Calculated properties

compound & system & functional & remark & ΔG(separated reactants → Int3, 25 °C) with the bond unbroken and a new metal-bound group other than H₂O [kJ mol⁻¹] & free energy of the Al–O bond-breaking transition state TS4 relative to the isolated reactants at 25 °C [kJ mol⁻¹] \\
\hline
Al silicate Al-O scission by H2O2(aq) (cluster model Al(OH)2(H2O)-OSi(OH)3, no O-O scission) & 3 further explicit waters, etchant at 1 mol/L, a path on which the metal first binds the new group & DLPNO-CCSD(T)/CBS//B3LYP-D4 plus ωB97M-V/SMD solvation & this method missed its lab check; includes the metal's uptake of water; the metal may hold too few waters; forms with a further bridge, which can be much lower, were left out & 35.9 & 48.8 \\